We ran r2SCAN meta-GGA on a Zn atom (bonded to 5 O; 3.97 Å from the defect) at interstitial H (charge -1; as H on metal; nearest metals Zn at 1.7 Å, In at 1.9 Å, Zn at 2.4 Å, In at 3.1 Å and Ga at 3.5 Å) in InGaZnO4 in the amorphous state (remark: not checked against measurements; a learned potential made the glass; usually not the lowest form at this charge; without the cell's charged background, about 0.2 eV higher per unit of positive charge; with the core hole its sign may differ) and found that its initial-state chemical shift of the Zn 1s binding energy from its mean in the defect-free film is -0.64 eV and its Zn 1s binding energy shift in the initial-state approximation, relative to the same atom without the defect is -0.20 eV.